Calculated properties

## amorphous InGaZnO4 (a-InGaZnO4), In atom (bonded to 4 O and 1 H; to 5 O without the defect; 2.34 Å from the defect) at an O vacancy holding one H (charge +1; as H on metal; the missing O was bonded to 1 In, 1 Ga and 1 Zn; nearest metals Ga at 1.7 Å, Zn at 2.1 Å, In at 2.3 Å, Zn at 2.8 Å and Zn at 3.0 Å)
r²SCAN results
remark: not checked against measurements; a learned potential made the glass; without the cell's charged background, about 0.2 eV higher per unit of positive charge; with the core hole its sign may differ
In 1s binding energy shift without final-state effects, relative to the In average in the defect-free film: 0.77 eV
defect-induced initial-state shift in the In 1s binding energy of the same atom: 0.70 eV

## bare Ru(0001), reaction APTES → C9H22NO3Si* + H* (by C-H scission; APTES = (3-aminopropyl)triethoxysilane), 1.01 nm² cell
r2SCAN+rVV10 results
remark: crowded by its periodic images
C–H separation at the saddle point for the bond that breaks: 1.43 Å
lower bound on ν_imag of the transition state: 806 cm⁻¹
zero-point correction to the TS energy referenced to the separated reactants: -0.16 eV

## aqueous cleavage of the Si-O bond of Si(OH)3-OCH3 (a cluster model of deposited SiO2) by OH⁻, 3 added explicit waters, c(etchant) = 1 mol/L, along the associative path
ωB97M-V/SMD//B3LYP-D4 results
remark: this method missed its lab check
free energy of activation ΔG_act (25 °C, max. rise from reactants or any prior minimum): 47.6 kJ/mol
base-10 logarithm of the per-bond Eyring rate in s⁻¹ at 25 °C and an etchant concentration of 1 mol L⁻¹: 4.5
log k2 (Eyring, per bond, k2 in M⁻¹ s⁻¹, 25 °C, infinite dilution): 6.3

## O vacancy with added NH near the interface of amorphous SiO2 on amorphous InGaZnO4, at a depth of 0.8 Å in amorphous InGaZnO4 from interface 1
r²SCAN results
remark: one site in one model; a metastable level in HSE06; the same calculation in HSE06 missed its lab check
E(+1/0) − EV, with EV of amorphous InGaZnO4: 0.12 eV

## the reaction MoO* → Mo* + O* on Si-terminated tetragonal MoSi2(112)
rev-vdW-DF2 results
remark: this method missed its lab check; the saddle has no imaginary mode on a rigid slab; a much lower path may exist
transition-state energy relative to the adsorbed reactant: 1.15 eV

## a-Al2O3 slab with 7.2 surface OH per nm², reaction O-H* + MoCl5 → O-MoCl4* + HCl at a full inhibitor layer of CF3C2H4SH (bound by CF3C2H4SH + OH* → C3H4SF3* + H2O; 2.7 per nm²), less one molecule per cell,, cell footprint 1.11 nm²
r2SCAN+rVV10 results
remark: not checked against measurements; an unconfirmed saddle; one patch of a glass that a learned potential made; the slab has a lower form
ΔETS (vs. separated reactants): -0.42 eV
ETS − EIS, with the adsorbed state as initial state (IS): 1.53 eV
ΔETS, inhibited minus uninhibited surface, each at its best site: 0.90 eV

## diffusion of the Al self-interstitial along the Σ7 (321)[-111] symmetric tilt grain boundary in CsCl-type NiAl
RPBE results
remark: not checked against measurements
Em along [-111]: 0.90 eV

## N vacancy near the interface of Si3N4 deposited on the polar faces of GaN, 5.3 Å from the N-face GaN (000-1) interface (interface 2) into the amorphous Si3N4, bonded to 3 Si, EF at the GaN VBM, N2-molecule reservoir
HISS results
remark: one site in one model; includes a wider rearrangement of the stack; the defect moves or rebonds away from this site; not checked against measurements
formation energy (q = +1): 0.58 eV

## gas-phase dissociative ionization e⁻ + La(vinyl)Cl2 → LaCl2⁺ + C2H3 + 2 e⁻
ωB97M-V//ωB97X-D3(BJ) results
remark: not checked against measurements
thermodynamic energy threshold E_thr at 0 K: 9.40 eV

## Pt(MeCp)Me3 adsorbed on bare bixbyite In2O3(111), adsorbed as the whole molecule, 0.56 per square nanometre
ωB97M-V//r2SCAN+rVV10 results
remark: not checked against measurements
adsorption energy E_ads (negative = exothermic): -1.29 eV

## HfO2:V,N (antipolar Pbca, V = 12.5% of cations, N = 6.25% of anions), fully relaxed Hf28V4O60N4 supercell, one special quasi-random structure
r²SCAN results
remark: not checked against measurements
energy relative to the polar orthorhombic Pca2_1 phase: 28.4 meV per formula unit

## Al(Me-amd)(C2H5)2 adsorbed on Al/Rh-terminated RhAl(110), Me-amd: N,N'-dimethylacetamidinate
RPBE//rev-vdW-DF2 results
remark: the same calculation in rev-vdW-DF2 missed its lab check
E_ads (negative if bound): 0.41 eV
E_form using solid Al and CH4, NH3 and H2 gases as references: 7.97 eV